Simulation summary

At the DFT (r2SCAN) level, chalcopyrite AlCuTe2 shows a phonon thermal conductivity κph in the direction where it is highest, from the Boltzmann equation with r2SCAN at 300 K of 9.90 W/(m·K) and a r2SCAN isotope effect P = (κ_pure − κ_nat)/κ_nat on the lattice thermal conductivity at 300 K of 2.37 %.
At the r2SCAN+rVV10 level, Cu2HgGeTe2Se2 in C2 shows a compression modulus of 60 GPa.
At the Boltzmann equation in r2SCAN+U level, murdochite-type MnNi6O8 (remark: without scattering by spins) shows a κ_lat anisotropy ratio (max/min) at 300 K from BTE calculations using r2SCAN with a Hubbard U correction of 1.00, a smallest principal value of the lattice thermal conductivity tensor at 300 K from the Boltzmann transport equation with r²SCAN+U of 16.74 W/(m·K) and an average lattice thermal conductivity at 300 K (r2SCAN+U) of 16.7 W/(m·K).
According to DFT (r2SCAN), LiPr2OsO6 in P21/c has a phonon mean free path at which the normalized cumulative κL reaches 0.5 (BTE with r2SCAN, T = 300 K) of 36.7 nm and a 4-phonon to total scattering rate ratio for heat-carrying modes (phonon BTE, r2SCAN, 300 K) of 6.6 %.